Mg2Au9Zn in P4/mmm, neutral B interstitial, 24-atom cell, from the pure elements by DFT (LDA) (remark: doubtful: it includes the strain energy of another functional's geometry) => formation energy 1.47 eV